Calculated properties

Q: What does PBEsol give for a neutral Al vacancy in CuGa4Al (I4/mcm) (24-atom cell)?
A: The density of states within about 0.4 eV of the Fermi level is 0.298 states/eV per atom.

Task: estimate the r2SCAN result for neutral antisite titanium on the niobium sublattice (site 2 of 2) in MoTiNb2C4 (I-4m2) (32-atom simulation cell).
Answer: density of states within about 0.4 eV of the Fermi level 0.397 states/eV per atom

Task: estimate the r²SCAN+SOC result for N substituting for C (site 1 of 4) in Ta5Nb3C8 (R-3m) (12.5% N).
Answer: density of states within about 0.4 eV of the Fermi level 0.323 states/eV per atom

Q: What does r2SCAN give for a lead substitutional on antimony (site 2 of 3) in Pd3YBa2Sb4 (C222) (site fraction 1/12)?
A: The density of states within about 0.4 eV of the Fermi level is 0.382 states/eV per atom.

Q: What does r2SCAN give for a hafnium substitutional on calcium (site 1 of 3) in Y3Ca5S8 (R-3m) (site fraction 1/10)?
A: The density of states within about 0.4 eV of the Fermi level is 0.338 states/eV per atom.

Q: What does LDA give for Al7Ti4Ge (P-1) (short dopant–dopant distance)?
A: The density of states within about 0.4 eV of the Fermi level is 0.528 states/eV per atom.

Q: What does HSE06 give for a phosphorus substitutional on selenium (site 2 of 2) in CuY8Se7 (I4/mmm) (site fraction 1/14)?
A: The density of states within about 0.4 eV of the Fermi level is 0.375 states/eV per atom.

Task: estimate the BEEF-vdW result for a cobalt substitutional on iron in FeBaO3 (Pm-3m) (x_Co = 12.5%).
Answer: density of states within about 0.4 eV of the Fermi level 0.289 states/eV per atom, net spin moment of the cell 28.13 μB and largest spin moment on one atom 2.975 μB

Task: estimate the r²SCAN+SOC result for a bismuth substitutional on tungsten (site 1 of 2) in MoW2TaP4 (P3m1) (site fraction 1/8).
Answer: density of states within about 0.4 eV of the Fermi level 0.383 states/eV per atom

Q: What does PBEsol give for a neutral vacant nitrogen site (site 1 of 3) in Hf6CN5 (R-3) (48-atom simulation cell)?
A: The density of states within about 0.4 eV of the Fermi level is 0.236 states/eV per atom.

Q: What does HSE06 give for a neutral vacant zirconium site (site 2 of 3) in Zr5C3Sn2 (P-1) (30-atom simulation cell)?
A: The density of states within about 0.4 eV of the Fermi level is 0.279 states/eV per atom.

Task: estimate the HSE06 result for a neutral vacant antimony site in ordered ScAs0.5Sb0.5 (P63/mmc) (32-atom simulation cell).
Answer: density of states within about 0.4 eV of the Fermi level 0.273 states/eV per atom